Formula	Symmetry	System	Theory	Remark	Result
NiGe	P2_13	-	DFT (r2SCAN)	-	DOS near E_F (about ±0.2 eV) 0.393 states/eV per atom
Hf3ScAg4	I4mm	-	r2SCAN+SOC	-	DOS near E_F (about ±0.2 eV) 0.617 states/eV per atom
CsKHgF6	P3m1	on the lattice of CsRbHgF6	hybrid DFT (HSE06)	doubtful: the average over energy may be far from the value at the Fermi level itself, and can even change the other way	DOS near E_F (about ±0.2 eV) 0.927 states/eV per atom
Hf2WPd	P4/mmm	+4.5% uniaxial strain along [110], other dimensions held	BEEF-vdW	-	DOS near E_F (about ±0.2 eV) 0.757 states/eV per atom; Fermi velocity averaged over the Fermi surface 3.950 10⁵ m/s; E_strain 27.47 meV/atom; uniaxial stress σ (positive in tension) 9.991 GPa
PtAg	P6_3/mmc	-	revTPSS	-	DOS near E_F (about ±0.2 eV) 0.405 states/eV per atom; Fermi velocity averaged over the Fermi surface 8.396 10⁵ m/s
Ti6Cd2Cu	Fmmm	+1.5% uniaxial strain along [010]	r2SCAN-L	-	DOS near E_F (about ±0.2 eV) 0.837 states/eV per atom
Hf4AuC2P	P-6m2	-	DFT (PBEsol)	-	DOS near E_F (about ±0.2 eV) 0.411 states/eV per atom; G_H 87.29 GPa; E_Hill 226.0 GPa; elastic stiffness constant C11 296.8 GPa; elastic stiffness constant C12 106.5 GPa; elastic stiffness constant C13 131.7 GPa
NiTe	R-3m	-2% uniaxial strain along [1-100]	r2SCAN+D3(BJ)	-	DOS near E_F (about ±0.2 eV) 0.648 states/eV per atom; Fermi velocity averaged over the Fermi surface 5.199 10⁵ m/s; E_strain 2.085 meV/atom; uniaxial stress σ (positive in tension) -1.610 GPa
AuPt3	Pmmm	on the lattice of RhPt3	PBEsol+SOC	-	DOS near E_F (about ±0.2 eV) 1.126 states/eV per atom; Fermi velocity averaged over the Fermi surface 3.301 10⁵ m/s
V5Mo3	Cmmm	-	DFT (PBEsol)	-	DOS near E_F (about ±0.2 eV) 1.058 states/eV per atom; G_H 67.16 GPa; E_Hill 183.5 GPa; polycrystalline Poisson's ratio ν (Hill average) 0.366; polycrystalline longitudinal elastic wave velocity v_l 6.239 km s⁻¹; transverse wave speed c_T in a polycrystalline solid 2.868 km s⁻¹
TaRhCo	P6_3/mmc	+3% biaxial strain in the (0001) plane, other dimensions held	DFT (r2SCAN)	-	DOS near E_F (about ±0.2 eV) 0.987 states/eV per atom; E_strain 47.20 meV/atom; mean biaxial stress (tension positive) 17.03 GPa
MoB	I41/amd	+1.5% shear strain between [110] and [001]	r2SCAN+SOC	-	DOS near E_F (about ±0.2 eV) 0.322 states/eV per atom; E_strain 1.636 meV/atom; τ_shear 3.391 GPa
Zr4RuPd	P4/mmm	-	DFT (PBEsol)	-	DOS near E_F (about ±0.2 eV) 0.796 states/eV per atom; G_H 58.73 GPa; E_Hill 154.9 GPa; elastic stiffness constant C11 239.8 GPa; elastic stiffness constant C12 97.40 GPa; elastic stiffness constant C13 111.0 GPa
TiP-type ZrAs	P63/mmc	+5.4% shear strain between [11-20] and [0001]	WC	-	DOS near E_F (about ±0.2 eV) 0.325 states/eV per atom
NbPdAl	I4mm	on the lattice of NbPdGa	AM05	-	DOS near E_F (about ±0.2 eV) 0.343 states/eV per atom; Fermi velocity averaged over the Fermi surface 5.129 10⁵ m/s
CaRu3B2	P6/mmm	-	hybrid DFT (HSE06)	-	DOS near E_F (about ±0.2 eV) 0.706 states/eV per atom
ZrSi2CGe2	Imm2	+3% biaxial strain in the (100) plane	AM05	-	DOS near E_F (about ±0.2 eV) 0.325 states/eV per atom
Zn2Si	Fm-3m	-	WC	-	DOS near E_F (about ±0.2 eV) 0.210 states/eV per atom; Fermi velocity averaged over the Fermi surface 10.36 10⁵ m/s
Ta6BSi2	P-62m	-	hybrid DFT (HSE06)	-	DOS near E_F (about ±0.2 eV) 0.799 states/eV per atom
Mn4Pt3Ni	P4/mmm	-	hybrid DFT (HSE06)	-	DOS near E_F (about ±0.2 eV) 0.181 states/eV per atom; spin polarisation of the electronic states near the Fermi level 10.36 %; largest atomic spin magnetic moment 4.365 μ_B
alpha-Zr	-	+1.5% shear strain between [11-20] and [0001]	hybrid DFT (HSE06)	-	DOS near E_F (about ±0.2 eV) 0.604 states/eV per atom; Fermi velocity averaged over the Fermi surface 4.812 10⁵ m/s
VTiSi	P4/nmm	-	mBEEF	-	DOS near E_F (about ±0.2 eV) 0.727 states/eV per atom
Co2PtPdSi2	P4mm	+2.25% uniaxial strain along [110], other dimensions held	DFT (r2SCAN)	-	DOS near E_F (about ±0.2 eV) 0.698 states/eV per atom; E_strain 6.160 meV/atom; uniaxial stress σ (positive in tension) 6.794 GPa
SrIr3B2	P6/mmm	-	SG4	-	DOS near E_F (about ±0.2 eV) 0.175 states/eV per atom; G_H 140.1 GPa; E_Hill 352.2 GPa; elastic stiffness constant C11 419.6 GPa; elastic stiffness constant C12 151.7 GPa; elastic stiffness constant C13 136.5 GPa